First-principles data

Calculations on triclinic C₁₃H₂₀O₃ (space group P-1) with r²SCAN+rVV10 yield an atomic volume of 8 Å³ per atom.